Calculated properties

formula  space group  theory  total magnetic moment per atom [μ_B/atom]
tetragonal Au2 Ga1 In1 Mg2  P-4m2  r2SCAN  0.0
rhombohedral Be1 Cl3 K1  R3m  HSE06  0.0
trigonal La1 Mg2 P2  P-3m1  PBE  0.0
orthorhombic Li1 O2 Tl1  Pnma  r2SCAN  0.0
orthorhombic Sb1 Ti3  Cmme  r2SCAN  0.0
orthorhombic Lu4 Ni4 Pb3  Immm  r2SCAN+rVV10  0.0
LiAgSn2Te3  R3m  PBE  0.0
rhombohedral Pt4 Y3  R-3  r2SCAN  0.0
monoclinic B2 Lu1 O6 Y1  P2/c  r2SCAN  0.0
SrPb2As2  R-3m  r2SCAN+rVV10  0.0
monoclinic Cl6 Li3 Tl1  C2/m  r2SCAN  0.0
orthorhombic C2 F1 Pd1 Rb3  Amm2  r2SCAN+rVV10  0.0